With r2SCAN+D4, we obtain for La2CI2 [P-3m1, No. 164] an energy of formation of -1.11 eV/atom.